DFT results

rhombohedral Zn₂Be₂MgSe₅ (#160) | GW (G0W0 from r²SCAN) | calculated smallest direct gap 3.467 eV
PdSe2Br6 (P-1), at 4 GPa | HSE06+D3 | calculated smallest direct gap 2.062 eV
Te2Se (R3m), at 0.5 GPa | DFT-LDA | calculated smallest direct gap 0.616 eV
rhombohedral ZnSe (zinc selenide) (#160) | DFT-LDA | calculated smallest direct gap 1.464 eV; vs measured: ZnSe (cubic, F-43m): band gap = 2.6 eV